First-principles data

We ran DFT-r2SCAN on ErScAl (I4/mmm) (remark: 4f levels left out) and found that its calculated bandgap energy is 0.00 eV.
We ran DFT-r2SCAN on Ca4Y6ZnGe6 (P-31m) and found that its net magnetization is 0.00 μB per atom.
We ran r2SCAN+D4 on Hf₄Bi₂P₃ (P6₃/mmc) (remark: the magnetic order is undecided) and found that its net magnetization is 0.21 μB per atom.
When NaAlSi₂C₃ (P4₂/mmc) is calculated with DFT-r2SCAN, the mass density is 2.86 g/cm3, the energy relative to competing phases is 208 meV/atom and the cohesive energy is 5.28 eV per atom.
When Co₁₅IrPt₅₆ (P-31m) is calculated with DFT-r2SCAN, the cell volume per atom is 14.6 Å3/atom.
We ran DFT-HSE06 on ScTa₃O₉ (Pmc2₁) and found that its calculated Eg (with SOC) is 4.93 eV.
We ran DFT-r2SCAN on the (211) Pt₃CuBe₄ surface (Im-3m) and found that its surface energy is 1.89 J/m2.
We ran DFT-r2SCAN on Ta2W4Mo3 (P4/nmm) and found that its mass density is 15.81 g/cm3, its energy relative to competing phases is -2 meV/atom, its cohesive energy is 7.30 eV per atom and its density of states at the Fermi energy is 0.30 per eV per atom.
When LiTlZnO3 (C2221) is calculated with r2SCAN+rVV10, the incompressibility is 83 GPa.
When the (401) Mg₆GeO₈ surface (Cmmm) is calculated with DFT-r2SCAN, the surface energy is 1.17 J/m2.
We ran r2SCAN+rVV10 on KW3Te3 (Pnma) and found that its modulus of elasticity in shear is 12 GPa and its Young modulus is 33 GPa.
When the (10-13) Y₂Pt₄GaPb surface (P-3m1) is calculated with DFT-PBEsol, the surface energy is 1.25 J/m2.
When F substituting for O in tetragonal terbium digermanate is calculated with the study of a defect in HSE06 (with r2SCAN+rVV10's lattice and size correction) (remark: 4f levels left out), the HSE06 defect acceptor level above the VBM is 4.22 eV, the deepest defect level from the nearest band edge (HSE06) is 1.62 eV and the HSE06 depth of the F donor level below the CBM is 1.62 eV.
We ran a fit to the RPA's screening (on r2SCAN's bands) on Li6Be2O5 (P-1) and found that its range-separation parameter of the model dielectric function is 1.36 Å⁻¹.
When the (10-10) Cu₃Ta₇O₁₉ surface (P6₃/m) is calculated with DFT-PBEsol, the ionization potential is 6.21 eV.
We ran G0W0 from r2SCAN on Na₂Ba₂O₃ (R-3m) and found that its calculated Eg^G₀W₀ is 4.75 eV.
When caesium orthovanadate (Cs₃VO₄) (Pnma) is calculated with DFT-r2SCAN, the net magnetization is 0.00 μB per atom.
When Zr2ZnN (C2/m) is calculated with DFT (LDA), the mass density is 7.07 g/cm3, the energy relative to competing phases is 139 meV/atom and the density of states at the Fermi energy is 0.58 per eV per atom.
When double perovskite strontium magnesium molybdenum oxide (I4/m) is calculated with DFT-r2SCAN, the mass density is 5.29 g/cm3, the energy relative to competing phases is -36 meV/atom and the cohesive energy is 5.70 eV per atom.
When Hf₃Ti₁₂WO₃₂ (P1) is calculated with DFT-HSE06, the largest atomic magnetic moment is 0.62 Bohr magnetons and the magnetic polarization J is 0.00 T.
We ran r2SCAN+rVV10 on Rb₂BaMo₂O₈ (R-3m) and found that its ΔEf is -2.54 eV per atom.
We ran DFT-HSE06 on GeTeO4 (P21/m) and found that its calculated bandgap energy is 4.79 eV.
When Cs on Ba's site in Ba2MgH6 (P-3m1) is calculated with r2SCAN+rVV10, against HSE06's band edges, the donor level below the CBM is 2.04 eV, the acceptor transition level relative to the valence band maximum is 1.57 eV and the min(ET − EV, EC − ET) for the deepest defect level is 1.57 eV.
When indium orthovanadate (InVO₄) (Pnma) is calculated with r2SCAN+rVV10, the ΔEf is -2.30 eV per atom.